Calculated properties

C₁₂H₈ClFN₄O₇ (space group No. 2) by r2SCAN+rVV10 shifted to the HSE06 gap → direct optical absorption onset E_onset at 1 μm⁻¹ 2.99 eV, computed E_onset − Eg 0.15 eV, direct optical absorption onset E_onset at 10 μm⁻¹ 3.25 eV, α at 589 nm (direct transitions only) 0.00 per μm, maximum theoretical PV efficiency for a 0.5-micrometer-thick absorber (direct absorption only) 4.3 %
RbOsO4F (space group C2/m) by r2SCAN shifted to the HSE06 gap → direct optical absorption onset E_onset at 1 μm⁻¹ 4.23 eV, computed E_onset − Eg 0.02 eV, direct optical absorption onset E_onset at 10 μm⁻¹ 4.26 eV, α at 589 nm (direct transitions only) 0.00 per μm, maximum theoretical PV efficiency for a 0.5-micrometer-thick absorber (direct absorption only) 0.0 %
molybdic oxide (space group No. 62) by r2SCAN shifted to the HSE06 gap → direct optical absorption onset E_onset at 1 μm⁻¹ 3.75 eV, computed E_onset − Eg 0.77 eV, direct optical absorption onset E_onset at 10 μm⁻¹ 3.88 eV, α at 589 nm (direct transitions only) 0.00 per μm, maximum theoretical PV efficiency for a 0.5-micrometer-thick absorber (direct absorption only) 1.0 %
KLiBaH₄ (space group No. 63) by r2SCAN shifted to the HSE06 gap → direct optical absorption onset E_onset at 1 μm⁻¹ 4.43 eV, computed E_onset − Eg 0.52 eV, direct optical absorption onset E_onset at 10 μm⁻¹ 4.76 eV, α at 589 nm (direct transitions only) 0.00 per μm, maximum theoretical PV efficiency for a 0.5-micrometer-thick absorber (direct absorption only) 0.0 %